Crystal, Symmetry, System, Functional, Tensile surface stress averaged over directions [N/m]
tetragonal YRu4B4(001) slab, #142, "top layer 2 B, then 2 Ru", r2SCAN, 3.7